crystal  space group  method  net magnetic moment μ [μ_B/atom]
trigonal Li2HfF6  P-31m  r2SCAN+rVV10  0.00
BaMnO3  Pm-3m  r²SCAN  0.00
cubic KAg3TiS4  P-43m  r2SCAN+rVV10  0.00
CaPdH2  P4/mmm  r²SCAN  0.00